Computed values

Calculations on ClF3 adsorbed on GaN(0001), with NH2 on three in four of the top Ga atoms and NH3 on the rest (coverage 0.95 per nm², reacted: split into F2Cl (unbound) and F (on N), 1 Cl-F bond opened) with rev-vdW-DF2//r²SCAN+rVV10 (remark: not checked against measurements; the slab has an unscreened polarization field; other products may be lower) yield a reactive adsorption energy from the gas (negative if exothermic) of -2.11 eV.